| formula | system | method | remark | result |
|---|---|---|---|---|
| the reaction CuO(Me-amd)* → Cu(Me-amd)* + O* on Cu(111) | Me-amd: N,N'-dimethylacetamidinate | harmonic transition-state theory on rev-vdW-DF2 | this method missed its lab check on barriers | log10 of the forward rate constant in s⁻¹ (200 °C) 4.6; log10 of the forward rate constant in s⁻¹ (300 °C) 6.0; log10 of the forward rate constant in s⁻¹ (400 °C) 7.0; log10 of the backward rate constant in s⁻¹ (300 °C, per site at unit coverages) 11.1 |
| AlClI2 adsorbed on Al-terminated γ-TiAl(110) | - | optB88-vdW//rev-vdW-DF2 | the same calculation in rev-vdW-DF2 missed its lab check | adsorption energy (negative if bound) -2.21 eV; formation energy (against Al(s), HCl(g), HI(g) and H2(g)) -5.26 eV |